{"formula": "P replacing In near the interface between pseudomorphic In₀.₅Ga₀.₅As and the InP(001) substrate", "case": "distance into InP from interface 1: 1.0 Å, first coordination shell of 2 As and 2 P", "xc": "HISS", "remark": "one site in one model; one charge is only metastable; the same calculation in HSE06 missed its lab check", "defect transition level (0/-1) above E_V of In₀.₅Ga₀.₅As [eV]": 1.37}
{"formula": "Ga_As near the Al₂O₃/cation-terminated In₀.₅Ga₀.₅As(001) interface", "case": "5.0 Å into the In₀.₅Ga₀.₅As from interface 1, the upper cation-terminated (001) face of In₀.₅Ga₀.₅As against Al₂O₃, site bonded to 2 Ga + 2 In", "xc": "HISS", "remark": "one site in one model; the same calculation in HSE06 missed its lab check", "defect transition level (0/-1) above E_V of In₀.₅Ga₀.₅As [eV]": 0.51}